| Crystal | Symmetry | Theory | Result |
|---|---|---|---|
| SrPd2Be2 | No. 139 | DFT (PBEsol) | volume per atom 16.8 Å³/atom |
| BaNb6O16 | Amm2 | hybrid DFT (HSE06) | calculated minimum vertical gap between the valence and conduction bands 3.76 eV |
| niobium oxydibromide | No. 12 | r2SCAN+D4 | volume per atom 23.1 Å³/atom |
| Sr3Ag4Te | No. 166 | r2SCAN+rVV10 | charge-current spin polarization Pj (majority spin positive) 0.0 %; RMS Fermi velocity vF,rms 6.58 10⁵ m/s; minimum plasma energy ħω_p over all directions 0.54 eV; ρ × λ 26.6 10⁻¹⁶ Ω m²; ρλ figure of merit along the optimum axis 17.9 10⁻¹⁶ Ω m²; ρ0λ along the worst transport axis 734.1 10⁻¹⁶ Ω m² |